Crystal	Symmetry	Functional	Result
Li4Ni3Sn3Nb2O16	Cm, No. 8	r2SCAN+U	calculated density 5.38 g/cm³; ΔE vs. competing phases 40 meV per atom
NbP2Se7	R-3c, No. 167	r2SCAN+rVV10	calculated density 4.34 g/cm³; ΔE vs. competing phases 210 meV per atom; cohesive energy of the solid 3.43 eV atom⁻¹; electronic DOS g(E_F) 0.55 per eV per atom
TiMn3RuP4	C2/m, No. 12	r2SCAN+rVV10	calculated density 5.89 g/cm³; ΔE vs. competing phases 98 meV per atom; cohesive energy of the solid 4.72 eV atom⁻¹; electronic DOS g(E_F) 0.45 per eV per atom
SnF3	P21/m	r2SCAN+rVV10	calculated density 4.58 g/cm³; cohesive energy of the solid 4.17 eV atom⁻¹
RaAg2Au4	I4/mmm, No. 139	r2SCAN	calculated density 13.37 g/cm³; ΔE vs. competing phases 65 meV per atom; cohesive energy of the solid 3.29 eV atom⁻¹; electronic DOS g(E_F) 0.36 per eV per atom
Ti2ReAl	Cmcm	r2SCAN	calculated density 8.33 g/cm³; ΔE vs. competing phases -49 meV per atom; cohesive energy of the solid 5.67 eV atom⁻¹; electronic DOS g(E_F) 0.20 per eV per atom
ordered Ba0.4Sr0.6O	P-3m1, No. 164	r2SCAN	calculated density 5.56 g/cm³; ΔE vs. competing phases 13 meV per atom; cohesive energy of the solid 5.24 eV atom⁻¹
UNb3	P2_1/m, No. 11	r2SCAN	calculated density 11.52 g/cm³; ΔE vs. competing phases -3 meV per atom; cohesive energy of the solid 6.20 eV atom⁻¹; electronic DOS g(E_F) 1.23 per eV per atom